Simulation summary

formula, system, theory, remark, result
wet-etch step in which aqueous F⁻ breaks the Ge-O bond of Ge(OH)F2-OSiH3 (cluster model for SiGe oxide), "3 additional explicit water molecules, 1 M etchant, associative mechanism", ωB97M-V/C-PCM//B3LYP-D4, this method missed its lab check; the change with temperature is unreliable, per-bond log10 TST rate (rate in s⁻¹) for 1 M etchant at T = 80 °C 5.3
wet-etch step in which aqueous HF2⁻ breaks the Si-O bond of the SiO2 cluster model SiF3-OSiH3, "microsolvated with 1 extra H2O, 1 mol·L⁻¹ etchant, associative (via adduct)", r2SCAN-D4/SMD//B3LYP-D4, this method missed its lab check; the change with temperature is unreliable; with so few waters the barrier may be far off, per-bond log10 TST rate (rate in s⁻¹) for 1 M etchant at T = 80 °C 7.9
aqueous cleavage of the Si-O bond of Si(SiH3)3-OH (a cluster model of silicon) by water (helped by H3PO4), "with 3 extra water molecules treated explicitly, 1 mol L⁻¹ etchant, direct pathway involving no adduct", LC-ωPBE-D3(BJ)/SMD//B3LYP-D4, this method missed its lab check; the change with temperature is unreliable, per-bond log10 TST rate (rate in s⁻¹) for 1 M etchant at T = 80 °C 0.7; per-bond log10 TST rate (rate in s⁻¹) for 1 M etchant at T = 160 °C 1.0
HF-mediated Ge–Se bond scission in the GeSe model cluster GeH2(OH)-SeGeH3 in water, "3 additional explicit water molecules, 1 M etchant, associative mechanism", LC-ωPBE-D3(BJ)/SMD//B3LYP-D4, this method missed its lab check; the change with temperature is unreliable, per-bond log10 TST rate (rate in s⁻¹) for 1 M etchant at T = 80 °C 1.5
Ge-Si hydrolysis step in acidic wet etching of SiGe (modeled by the Ge(SiH3)2(OH)-SiH3 cluster) with aqueous H3O⁺, "with 3 extra water molecules treated explicitly, 1 mol L⁻¹ etchant, direct pathway involving no adduct", ωB97M-V/C-PCM//B3LYP-D4, "this method missed its lab check; the change with temperature is unreliable; probably too high, as the hydronium must stay beside the bond; ωB97M-V's barriers for Ge and SiGe are far above those from measured etch rates", per-bond log10 TST rate (rate in s⁻¹) for 1 M etchant at T = 80 °C -16.6; per-bond log10 TST rate (rate in s⁻¹) for 1 M etchant at T = 160 °C -12.9
aqueous Ge–Ge bond scission in the Ge model cluster GeH2(GeH3)–GeH3 by HF, "with 6 extra water molecules treated explicitly, 1 mol L⁻¹ etchant, direct pathway involving no adduct", ωB97M-V/C-PCM//B3LYP-D4, this method missed its lab check; the change with temperature is unreliable; ωB97M-V's barriers for Ge and SiGe are far above those from measured etch rates, per-bond log10 TST rate (rate in s⁻¹) for 1 M etchant at T = 80 °C -13.1
Si–Ge bond oxidation by aqueous H2O2/NH3 in the Si(GeH3)2(OH)-GeH3 cluster model of SiGe, "3 additional explicit water molecules, 1 M preassociated etchant, stepwise oxidation", PBE0-D3(BJ)/SMD//B3LYP-D4, this method missed its lab check; the change with temperature is unreliable; ωB97M-V's barriers for Ge and SiGe are far above those from measured etch rates, base-10 logarithm of the per-bond Eyring rate in s⁻¹ at 80 °C and a pre-associated etchant concentration of 1 mol L⁻¹ 0.5
"Si-O bond breaking in Si(CH2CH2CF3)(CH3)2-OSiH3 by water attack aided by H3PO4 in water, as a cluster model of a silylated oxide or low-k film", "with 3 extra water molecules treated explicitly, 1 mol L⁻¹ etchant, direct pathway involving no adduct", PBE0-D3(BJ)/SMD//B3LYP-D4, this method missed its lab check; the change with temperature is unreliable, per-bond log10 TST rate (rate in s⁻¹) for 1 M etchant at T = 80 °C -4.6; per-bond log10 TST rate (rate in s⁻¹) for 1 M etchant at T = 160 °C -3.4
HBr-mediated Al–O bond scission in the Al2O3 model cluster Al(OH)2(H2O)-OAl(OH)2(H2O) in water, "direct mechanism with no adduct intermediate, 3 additional explicit waters, preformed etchant complex at 1 mol/L", ωB97M-V/C-PCM//B3LYP-D4, "this method missed its lab check; the change with temperature is unreliable; the metal has fewer neighbors than in many solids, so may react far more easily than its film; the metal may hold too few waters; ωB97M-V's barriers on metals are below measured ones; forms with a further bridge, which can be much lower, were left out", base-10 logarithm of the per-bond Eyring rate in s⁻¹ at 80 °C and a pre-associated etchant concentration of 1 mol L⁻¹ 1.6
the aqueous cleavage of the Zr-O bond of Zr(OH)3-OSi(OH)3 (a cluster model of a silicate of Zr) by H3PO4, "3 further explicit waters, etchant at 1 mol/L, a path on which the metal first binds the new group", PBE0-D3(BJ)/SMD//B3LYP-D4, "this method missed its lab check; the change with temperature is unreliable; the metal has fewer neighbors than in many solids, so may react far more easily than its film; the metal may hold too few waters; ωB97M-V's barriers on metals are below measured ones; forms with a further bridge, which can be much lower, were left out", per-bond log10 TST rate (rate in s⁻¹) for 1 M etchant at T = 80 °C 4.7; per-bond log10 TST rate (rate in s⁻¹) for 1 M etchant at T = 160 °C 6.2